Calculated properties

Task: estimate the r2SCAN+rVV10 result for the ligand transfer F* + SiCl4 → Cl* + SiFCl3, which hands Cl to a top Ga atom (originally bonded to 3 F and 2 O; already with 1 Cl in place of as many F) on fluorinated beta-Ga2O3(010), 11.6 F/nm² (surface unit cell of 1.37 nm²) (remark: the surface is metastable, as it has a lower form).
Answer: equilibrium length of the newly formed Cl-Ga bond in the optimized product structure 2.41 Å